First-principles data

Compound & Space group & System & Functional & Work function Φ [eV] \\
\hline
V2Hf2CN3 & C2/m & (0 1 0) surface, 4.6 Å thin film & PBEsol & 3.73 \\
TiWC2 & R-3m & (11-20) surface, 7.6 Å thin film & r²SCAN & 4.08 \\